Within PBE0, Mg2ZnO3 (space group I4/mmm) (+2.4% uniaxial strain along [110]) is found to have a calculated band gap of 4.98 eV.
Within HSE, AgCuGa2S2Te2 (space group C2) is found to have a calculated band gap of 1.37 eV.
When MgTe (P63mc) is measured, the band gap is 3.49 eV (β, wurtzite, direct). wurtzite magnesium telluride was studied in r2SCANh, where its calculated band gap equals 3.67 eV.
Within rev-vdW-DF2, monoclinic BiAlO3 (space group Cm) (lattice parameters set to BiGaO3 values) is found to have a calculated band gap of 2.10 eV.
MoCo (space group P4/mmm) (-1% biaxial strain in the (001) plane) was studied in HSE, where its calculated band gap equals 0.00 eV.
Within GW (G0W0 from r2SCAN), GaNbO4 (space group P21212) is found to have a calculated band gap of 3.58 eV.
Within HSE, cubic LiTiRuAs (space group F-43m) is found to have a calculated band gap of 1.70 eV.
Within HSE, tetragonal Ti4WNi3 (space group P4/mmm) is found to have a calculated band gap of 0.00 eV.
Within GW (G0W0 from HSE06), Sr2YAgSe4 (space group P2/m) (at 2 GPa) is found to have a calculated band gap of 2.00 eV.
HfCuZn6 (space group P4/mmm) was studied in HISS, where its calculated band gap equals 0.00 eV.
Within LDA, orthorhombic MnInNO (space group Pmc2_1) (remark: not the ground state) is found to have a calculated band gap of 0.00 eV.
rhombohedral MgHg4S4Se (space group R3m) ((0001) in-plane biaxial strain of -0.8%) was studied in HISS, where its calculated band gap equals 1.21 eV.
monoclinic BaAg2SnS2Se2 (space group C2) ((001) in-plane biaxial strain of +1%) was studied in DD-PBE0, where its calculated band gap equals 1.31 eV.
Within r2SCAN-L, trigonal Fe7Al2 (space group P-3m1) (under biaxial strain of +3.6% in the (0001) plane, other dimensions fixed) is found to have a calculated band gap of 0.00 eV.
Within GGA-PBEsol, tetragonal Li2MgHgSb2 (space group P-4m2) is found to have a calculated band gap of 0.15 eV.
orthorhombic Zn3TeS2 (space group I2_12_12_1) was studied in DD-r2SCANH, where its calculated band gap equals 2.21 eV.